{"compound": "Mg₃Y₃PtCuAl", "space_group": "P6̄", "method": "r2SCAN", "remark": "doubtful", "density of states within about 0.2 eV of the Fermi level [states/eV per atom]": 0.766}
{"compound": "MnTe (manganese telluride)", "space_group": "P4/nmm", "system": "in the unit cell of CoTe", "method": "rVV10", "density of states within about 0.2 eV of the Fermi level [states/eV per atom]": 0.791, "mean Fermi velocity [10⁵ m/s]": 2.686, "spin polarisation near the Fermi level [%]": 25.76, "largest spin moment on one atom [μB]": 1.710, "experiment": "unstrained MnTe (NiAs type, P63/mmc): ordered moment 5 μB (for Mn)"}
{"compound": "WTi₅Al₂", "space_group": "P4̄m2", "method": "HSEsol", "density of states within about 0.2 eV of the Fermi level [states/eV per atom]": 0.718, "spin polarisation near the Fermi level [%]": 46.41, "largest spin moment on one atom [μB]": 0.797}
{"compound": "Ba₅AuZn₄", "space_group": "P4/mmm", "method": "HSE06", "density of states within about 0.2 eV of the Fermi level [states/eV per atom]": 0.802, "shear modulus (Hill average) [GPa]": 12.97, "Young's modulus (Hill average) [GPa]": 32.52, "elastic constant C11 [GPa]": 35.89, "elastic constant C12 [GPa]": 15.19, "elastic constant C13 [GPa]": 15.25}